First-principles data

| Compound | Space group | Case | measured | Functional | Remark | Result |
|---|---|---|---|---|---|---|
| rutile TiO2 with 4 Ti replaced by Sn in a supercell of 8 formula units | - | one SQS supercell relaxed to zero stress, Cm symmetry, parent rutile axes, a ≤ b | - | DFT (LDA) | not checked against measurements; undoped rutile TiO2 comes out much too soft; includes local shifts around the defects | mean polar displacement of Ti along a 0.037 Å; mean polar displacement of Ti along b 0.037 Å; mean polar displacement of Ti along c 0.007 Å |
| diamond cubic silicon | Fd-3m | platinum at a substitutional site | Si (Fd-3m): defect level above the valence band 70 meV (for Pt, double donor, ++/+, approximate), defect level above the valence band 0.08 eV (single crystal, for Pt, double donor, substitutional, average of measurements, DLTS) | r²SCAN with HSE06 band edges | spin-orbit coupling matters here, and is left out; less sure for a partly filled d or f shell; a charge may not be stable | transition level above valence band (+2/+1) 0.03 eV; transition level below conduction band (+2/+1) 1.11 eV |
| Co (cobalt) | P6_3/mmc | Fe substituting for Co at an ⟨a⟩-type edge dislocation on the prismatic plane, dislocation with 1/3⟨11-20⟩ Burgers vector on the (1-100) slip plane, line sense along [0001], supercell length 8.2 Å per defect along the line | - | r²SCAN on RPBE geometries | this method missed its lab check in other metals; this method wrongly puts fcc cobalt below hcp | binding energy to the dislocation (positive if they attract) 0.53 eV |
| isolated neutral Li–Sr diatomic system | - | lowest-energy state found, separate α and β spatial orbitals | - | scalar-relativistic CCSD(T) | less sure, as one determinant describes the pair poorly; unlike r2SCAN's | net number of unpaired spins (1.3 Å apart) 1; net number of unpaired spins (1.4 Å apart) 1; net number of unpaired spins (1.5 Å apart) 1; net number of unpaired spins (1.6 Å apart) 1 |